## La2CuAl3 intermetallic (Fmmm, no. 69)
r2SCAN meta-GGA results
unscreened Drude plasma energy: 2.92 eV
lowest-energy plasmon: 12.50 eV
fraction of incident sunlight absorbed by an opaque specimen: 47 %
fraction of daylight transmitted by a 10-nm-thick film: 29 %
hyperbolic spectral bandwidth Δ(ħω): 0.00 eV
mean ε2 over 800–2500 nm (interband only, no Drude term): 27

## Ta2FeNi intermetallic (Amm2, no. 38)
r2SCAN meta-GGA results
unscreened Drude plasma energy: 2.33 eV
minimum Drude plasma frequency over polarization directions: 1.89 eV
lowest-energy plasmon: 18.93 eV
fraction of incident sunlight absorbed by an opaque specimen: 41 %
fraction of daylight transmitted by a 10-nm-thick film: 17 %
hyperbolic spectral bandwidth Δ(ħω): 0.00 eV

## Ca4Ir2Zn3 intermetallic (C2/m, no. 12)
r2SCAN meta-GGA results
unscreened Drude plasma energy: 3.28 eV
minimum Drude plasma frequency over polarization directions: 2.58 eV
lowest-energy plasmon: 8.40 eV
−ε_1/ε_2 at 633 nm: 0.28
fraction of incident sunlight absorbed by an opaque specimen: 43 %
fraction of daylight transmitted by a 10-nm-thick film: 40 %

## La2NiSi (lanthanum nickel silicide) (Amm2, no. 38)
r2SCAN meta-GGA results
unscreened Drude plasma energy: 2.18 eV
minimum Drude plasma frequency over polarization directions: 1.87 eV
lowest-energy plasmon: 12.56 eV
fraction of incident sunlight absorbed by an opaque specimen: 44 %
fraction of daylight transmitted by a 10-nm-thick film: 22 %
hyperbolic spectral bandwidth Δ(ħω): 0.00 eV

## ScIn2 intermetallic (Cmmm, no. 65)
r2SCAN meta-GGA results
unscreened Drude plasma energy: 4.28 eV
minimum Drude plasma frequency over polarization directions: 3.62 eV
lowest-energy plasmon: 12.47 eV
−ε_1/ε_2 at 633 nm: 0.22
fraction of incident sunlight absorbed by an opaque specimen: 38 %
fraction of daylight transmitted by a 10-nm-thick film: 18 %

## Sr2Ni2Zn3 intermetallic (C2/m, no. 12)
r2SCAN meta-GGA results
unscreened Drude plasma energy: 4.04 eV
minimum Drude plasma frequency over polarization directions: 3.00 eV
lowest-energy plasmon: 10.84 eV
−ε_1/ε_2 at 633 nm: 0.41
fraction of incident sunlight absorbed by an opaque specimen: 38 %
fraction of daylight transmitted by a 10-nm-thick film: 37 %

## Ta3NbC2As2 (P3m1, no. 156)
r2SCAN meta-GGA results
unscreened Drude plasma energy: 5.27 eV
minimum Drude plasma frequency over polarization directions: 5.11 eV
lowest-energy plasmon: 22.18 eV
−ε_1/ε_2 at 633 nm: 0.02
fraction of incident sunlight absorbed by an opaque specimen: 43 %
fraction of daylight transmitted by a 10-nm-thick film: 24 %

## Zr2GaAl5 intermetallic (Pbam, no. 55)
r2SCAN meta-GGA results
unscreened Drude plasma energy: 6.34 eV
minimum Drude plasma frequency over polarization directions: 6.10 eV
lowest-energy plasmon: 16.18 eV
−ε_1/ε_2 at 633 nm: 0.04
fraction of incident sunlight absorbed by an opaque specimen: 37 %
fraction of daylight transmitted by a 10-nm-thick film: 32 %

## Au2GaAl3 intermetallic (P-4m2, no. 115)
r2SCAN meta-GGA results
unscreened Drude plasma energy: 7.65 eV
minimum Drude plasma frequency over polarization directions: 7.42 eV
lowest-energy plasmon: 15.26 eV
−ε_1/ε_2 at 633 nm: 0.95
fraction of incident sunlight absorbed by an opaque specimen: 30 %
fraction of daylight transmitted by a 10-nm-thick film: 56 %

## Ca3PtIn3Si2 (calcium platinum indium silicide) (P-62m, no. 189)
r2SCAN meta-GGA results
unscreened Drude plasma energy: 3.21 eV
lowest-energy plasmon: 13.06 eV
fraction of incident sunlight absorbed by an opaque specimen: 47 %
fraction of daylight transmitted by a 10-nm-thick film: 20 %
hyperbolic spectral bandwidth Δ(ħω): 0.00 eV
mean ε2 over 800–2500 nm (interband only, no Drude term): 17

## Nb5Rh6Pd intermetallic (Immm, no. 71)
r2SCAN meta-GGA results
unscreened Drude plasma energy: 3.53 eV
minimum Drude plasma frequency over polarization directions: 3.03 eV
lowest-energy plasmon: 9.89 eV
−ε_1/ε_2 at 633 nm: 0.05
fraction of incident sunlight absorbed by an opaque specimen: 34 %
fraction of daylight transmitted by a 10-nm-thick film: 12 %

## Ca2Pt3Sb (calcium platinum antimonide) (R-3m, no. 166)
r2SCAN meta-GGA results
unscreened Drude plasma energy: 5.17 eV
minimum Drude plasma frequency over polarization directions: 4.03 eV
lowest-energy plasmon: 11.97 eV
−ε_1/ε_2 at 633 nm: 0.71
fraction of incident sunlight absorbed by an opaque specimen: 32 %
fraction of daylight transmitted by a 10-nm-thick film: 36 %

## Y3Mg3PdCuAu (P-6, no. 174)
r2SCAN meta-GGA results
unscreened Drude plasma energy: 3.91 eV
minimum Drude plasma frequency over polarization directions: 3.31 eV
lowest-energy plasmon: 11.72 eV
−ε_1/ε_2 at 633 nm: 0.56
fraction of incident sunlight absorbed by an opaque specimen: 34 %
fraction of daylight transmitted by a 10-nm-thick film: 29 %

## ZrPtGa intermetallic (P-62c, no. 190)
r2SCAN meta-GGA results
unscreened Drude plasma energy: 1.80 eV
minimum Drude plasma frequency over polarization directions: 1.06 eV
lowest-energy plasmon: 15.56 eV
fraction of incident sunlight absorbed by an opaque specimen: 46 %
fraction of daylight transmitted by a 10-nm-thick film: 15 %
hyperbolic spectral bandwidth Δ(ħω): 0.00 eV

## Ti3RuCu2 intermetallic (P4/mmm, no. 123)
r2SCAN meta-GGA results
unscreened Drude plasma energy: 3.70 eV
minimum Drude plasma frequency over polarization directions: 2.57 eV
lowest-energy plasmon: 14.12 eV
fraction of incident sunlight absorbed by an opaque specimen: 46 %
fraction of daylight transmitted by a 10-nm-thick film: 25 %
hyperbolic spectral bandwidth Δ(ħω): 0.00 eV

## BaCu2Si2 (I4/mmm)
r2SCAN meta-GGA results
unscreened Drude plasma energy: 5.38 eV
minimum Drude plasma frequency over polarization directions: 5.03 eV
lowest-energy plasmon: 13.67 eV
fraction of incident sunlight absorbed by an opaque specimen: 47 %
fraction of daylight transmitted by a 10-nm-thick film: 41 %
hyperbolic spectral bandwidth Δ(ħω): 0.00 eV